Simulation summary

ScHf3N2 (space group P-3m1), interstitial N; DFT (r2SCAN); binding energy of one added N atom 3.98 eV; volume that one added N atom takes up -2.6 Å³; change of the cell's net moment with one N atom added 2.58 μB
Co8Pt (space group Cmcm, no. 63), (010) slab; r2SCAN+rVV10; work function 4.82 eV
CdZn4Te5 (space group P3m1, no. 156); the study of doping limits (r2SCAN+rVV10, against HSE06's band edges); n-type doping limit below the conduction-band bottom 0.453 eV
Zr4Os7Ge6 (space group Im-3m, no. 229); DFT (r2SCAN); volume 16.0 Å³ per atom
OsSbS (space group P21/c, no. 14), (001) slab; r2SCAN+rVV10; surface energy 1.59 J/m²
Nb2Mn (space group I4/mmm, no. 139); DFT (r2SCAN); shear modulus 75 GPa; Young's modulus 202 GPa
CeMnGe (space group P4/nmm); DFT (r2SCAN); net moment 0.00 μB per atom
CuIn24As7Te24 (space group P1, no. 1); hybrid DFT (HSE06); theoretical band gap 0.36 eV
Ba17HgCr12S36 (space group P1), (1-11) surface; DFT (r2SCAN) (remark: may be polar); surface energy 0.63 J/m²
BaZnS2 (space group Pnma, no. 62); the study of doping limits (r2SCAN, against HSE06's band edges); n-type doping limit below the conduction-band bottom 0.36 eV; p-type doping limit above the valence-band top 0.01 eV; higher doping limit 0.36 eV
Cs3CdTe3 (space group C2/m, no. 12); G0W0 with spin-orbit coupling; theoretical band gap 2.34 eV
Ta2NiGe (space group P21/m, no. 11), (11-2) slab, no spin; DFT (r2SCAN); work function 4.54 eV
C2HN7O6 (space group P21/c, no. 14); hybrid DFT (HSE06); theoretical band gap 4.81 eV
BaSrZr2O6 (space group Cmmm, no. 65); DFT (r2SCAN); density 5.78 g/cm³; energy above competing phases 22 meV/atom; cohesive energy 6.80 eV/atom
Sr6YGa(BO3)6 (space group R-3, no. 148); DFT (r2SCAN); net moment 0.00 μB per atom
Cu4TiS4 (space group I-42m, no. 121), neutral copper vacancy, Cu-rich; DFT (r2SCAN); defect formation energy 0.68 eV